First-principles data

Compound; Space group; Method; Result
SrMg6Zn4; P-6m2; HISS; N(E) within ~0.4 eV of E_F 0.309 states/eV per atom
BeTlSbCl₆; P3, No. 143; HSE12s; computed energy band gap 4.70 eV